Calculated properties

1. Al3Ga4In3Sr4Ge13 (P-43n): r²SCAN magnetic moment 0.00 μ_B/atom
2. magnesium antimonide (MgSb) (Pbca), temperature: 300, bands: hse06, carriers: electrons, doping: 19: AMSET without the carriers' screening of phonons (r2SCAN's bands fitted to HSE06's, with spin-orbit coupling) AMSET-predicted Seebeck coefficient α at 300 K for 10¹⁹ cm⁻³ electron doping -310 μV K⁻¹, AMSET-calculated power factor (PF) at 300 K, maximised over electron concentration 25.8 μW/(cm K²), n-type PF_max at 300 K (AMSET, best axis) 33.3 μW/(cm K²), n-type power factor anisotropy at 300 K (AMSET, best-axis peak over worst-axis value at the same doping) 2.2, maximum n-type thermoelectric figure of merit at 300 K for an assumed κL 0.56
3. ordered BaHf0.5Ti0.5O3 (P4/mmm): HSE06 calculated bandgap 3.30 eV [experimental value: BaHf0.5Ti0.5O3 (alloy, amorphous): optical gap = 4.6 eV (film, spectroscopic ellipsometry)]
4. Ba4Ge4O11 (Pmc21): r²SCAN mean atomic volume 17.9 Å³ per atom